Calculated properties

S₃Sc₂ [Fddd, no. 70], Li(Sc) defect (site 1 of 2), 1/16 substitution | DFT (r2SCAN) (remark: doubtful: the moment doesn't fit the electron count, so bands are partly filled on this k-mesh) | total spin moment per cell 1.312 μ_B | largest on-site spin moment 0.249 μ_B
MgO [Fm-3m], Ag substituting for Mg, 1 in 16 | LAK | total spin moment per cell 1 μ_B | largest on-site spin moment 0.441 μ_B
Gd₃O₆Y [R-3, no. 148], Pb(Y) defect (site 2 of 2), 1/4 substitution | DFT (r2SCAN) | total spin moment per cell 85 μ_B | largest on-site spin moment 6.915 μ_B
scheelite-type GeO₄Zr, Zn(Zr) defect, 1/8 substitution | DFT-PBEsol | total spin moment per cell 2 μ_B | largest on-site spin moment 0.157 μ_B